Simulation summary

| compound | symmetry | system | method | remark | result | expt. |
|---|---|---|---|---|---|---|
| monoclinic Na3GdI6 (22-1) | C2 | - | DFT (r2SCAN) | perhaps lowered by a distortion | surface formation energy 0.15 J/m² | - |
| spinel CdMn2O4 | - | neutral oxygen vacancy, O-rich regime | DFT (r2SCAN) | - | E_f 3.78 eV | - |
| triclinic Ge3Se4 (01-1) | P-1 | slab: large | the study of adsorption in HSE06 (starting from r²SCAN+rVV10's structures) | - | adsorption energy E_ads of CO calculated with the HSE06 hybrid functional -0.03 eV | - |
| rhombohedral CrSi15N32 (13-41) | R-3 | - | DFT (r2SCAN) | may be polar | surface formation energy 3.00 J/m² | - |
| hexagonal Zr2Mo3Co | P6_3/mmc | - | DFT (r2SCAN) | - | volumetric mass density 8.51 g cm⁻³; energy relative to competing phases 78 meV/atom; E_coh 5.58 eV per atom; total DOS at the Fermi energy 0.81 per eV per atom | - |
| monoclinic Ir8As23P | Pm | - | DFT (r2SCAN) | - | volumetric mass density 8.92 g cm⁻³; energy relative to competing phases 4 meV/atom; E_coh 4.45 eV per atom | - |
| milotaite (PdSbSe) | - | - | r²SCAN+rVV10 | - | theoretical bandgap 0.00 eV | PdSbSe (phase not stated): band gap 0 eV (a metal, no gap) |
| Na2Ni3O5 | C2/m | - | r²SCAN+U+rVV10 | - | shear modulus G 80 GPa; tensile modulus 200 GPa | - |
| rhombohedral La4N3 | R-3m | - | rev-vdW-DF2 | - | magnetic moment per atom 0.00 Bohr magnetons per atom | - |
| orthorhombic Y4BiS2 | Cmcm | - | r²SCAN+rVV10 | - | formation energy of the most stable exchange antisite pair 5.28 eV | - |
| rhombohedral Sr3La4O9 | R3 | - | hybrid DFT (HSE06) | - | magnetic moment per atom 0.00 Bohr magnetons per atom | - |
| orthorhombic LaTiO2N | I2_12_12_1 | - | r²SCANh | - | theoretical bandgap 2.24 eV | - |